First-principles data

LDA run on Ca2Ag3In2 (space group C2/m), (100) surface, 10.2 Å film (remark: doubtful: it includes the strain energy of another functional's geometry) finished: surface energy = 0.92 J/m²
r2SCAN run on (001) tetragonal Cd4HgO5 surface (space group I4/m), t_film = 4.7 Å finished: surface energy = 0.73 J/m²
PBEsol run on (001) tetragonal Ba4In2O surface (space group I4_1/amd), t_film = 22.8 Å finished: surface energy = 0.55 J/m²
r2SCAN+SOC run on (100) tetragonal PtCu3 surface (space group I4/mmm), t_film = 5.6 Å finished: surface energy = 1.87 J/m²
HSE06 run on LaZr2Sn (space group Cmcm), (001) surface, 6.6 Å film (remark: doubtful: it includes the strain energy of another functional's geometry) finished: surface energy = 1.44 J/m²
HSE06 run on (101) tetragonal Rb2TeBr4I2 surface (space group I4/m), t_film = 12.7 Å finished: surface energy = 0.04 J/m²
HSE06 run on (100) tetragonal MgLaAgSi2 surface (space group I-4m2), t_film = 6.4 Å (remark: doubtful: it includes the strain energy of another functional's geometry) finished: surface energy = 1.27 J/m²
MACE-MPA-0 (machine-learned potential) run on (11-20) trigonal Pd2In3 surface (space group P-3m1), t_film = 4.5 Å finished: surface energy = 0.71 J/m²
r2SCAN+SOC run on (110) tetragonal WPd3Cu2 surface (space group P4/mmm), t_film = 5.9 Å (remark: doubtful: it includes the strain energy of another functional's geometry) finished: surface energy = 2.07 J/m²
HSE06 run on (010) orthorhombic FeCo3Pd3 surface (space group Imm2), t_film = 7.1 Å (remark: doubtful: it includes the strain energy of another functional's geometry) finished: surface energy = 1.71 J/m²
HSE06 run on (001) bcc Ta surface, t_film = 14.8 Å (remark: doubtful: it includes the strain energy of another functional's geometry) finished: surface energy = 2.58 J/m²; vs lab value: Ta (bcc, Im-3m): mean surface energy = 2.8 J/m²
r2SCAN run on La2GaTe (space group R-3m), (11-20) surface, 6.5 Å film finished: surface energy = 0.86 J/m²
PBEsol run on (11-20) rhombohedral Cd4ZnS4Se surface (space group R3m), t_film = 8.2 Å finished: surface energy = 0.41 J/m²
r2SCAN run on Y3IrAg2 (space group P-3m1), (10-10) surface, 4.3 Å film finished: surface energy = 1.23 J/m²
MACE-MPA-0 (machine-learned potential) run on Mn2Ge (space group P-62m), (10-10) surface, 22.3 Å film finished: surface energy = 1.60 J/m²
r2SCAN run on (11-20) hexagonal La2Cu2GeSn surface (space group P-6m2), t_film = 4.4 Å finished: surface energy = 1.13 J/m²
r2SCAN run on (110) cubic Sr2AgBi surface (space group Fm-3m), t_film = 5.6 Å finished: surface energy = 0.54 J/m²
PBEsol run on Pt2Al (space group Pnma), (100) surface, 8.1 Å film finished: surface energy = 2.12 J/m²
BEEF-vdW run on (101) tetragonal Ti5AlSb2 surface (space group I4/mcm), t_film = 9.2 Å (remark: doubtful: it includes the strain energy of another functional's geometry) finished: surface energy = 1.63 J/m²
PBEsol run on (10-10) hexagonal La6GaSn2 surface (space group P-62m), t_film = 7.1 Å finished: surface energy = 0.99 J/m²
r2SCAN run on (010) orthorhombic La2NiSn4 surface (space group Amm2), t_film = 9.0 Å finished: surface energy = 1.07 J/m²
r2SCAN+SOC run on (010) monoclinic Cd3ZnS3Te surface (space group Cm), t_film = 10.3 Å (remark: doubtful: it includes the strain energy of another functional's geometry) finished: surface energy = 0.26 J/m²
r2SCAN+D3(BJ) run on Sc3AuO6 (space group P-1), (100) surface, 12.7 Å film finished: surface energy = 1.76 J/m²
LDA run on (11-20) hexagonal CuH surface (space group P6_3mc), t_film = 5.7 Å (remark: doubtful: it includes the strain energy of another functional's geometry) finished: surface energy = 0.62 J/m²